DFT results

Calculations on a neutral Sn interstitial in CaSn2Sb (space group P4/mmm) (32-atom cell) with HSE06 yield a density of states within about 0.4 eV of the Fermi level of 0.358 states/eV per atom.

Calculations on the point defect Ag(Au) (7-fold site) in Au₄Sn₂Sb (space group P2₁/m, no. 11) (1 in 16) with PBEsol yield a substitution energy of 0.37 eV.

Calculations on a neutral La-on-K antisite in KLaTi2O6 (space group Imm2) (40-atom cell, from the pure elements) with HSE06 (remark: doubtful: it includes the strain energy of another functional's geometry) yield a formation energy of -3.11 eV.

Calculations on the neutral point defect V(Se) in Sc₁₀As₃Se₃ (space group P6̄2m, no. 189) (32-atom cell, from the pure elements) with LDA (remark: doubtful: it includes the strain energy of another functional's geometry) yield a formation energy of 4.79 eV.